Within DFT-PBE, the (001) surface plane of rutile hafnium oxide [P42/mnm] (4.8 Å slab) (remark: doubtful: it includes the strain energy of another functional's geometry) is found to have a γ_surf of 2.25 J m⁻². Within r²SCAN+rVV10, the (10-10) surface plane of ThNiIn intermetallic [P-62m] (18.8 Å slab) (remark: doubtful: it includes the strain energy of another functional's geometry) is found to have a γ_surf of 1.71 J m⁻².